DFT results

V segregated at the Σ9 (114)[1-10] symmetric tilt grain boundary in bcc Mo, site of lowest segregation energy, one solute atom per 0.84 nm² by r2SCAN meta-GGA → shortest V-Mo distance from the solute 2.50 Å, Bader charge of the V solute 0.51 e, Hirshfeld magnetic moment of the V solute 0.00 μB, Voronoi volume of the V solute 14.4 Å³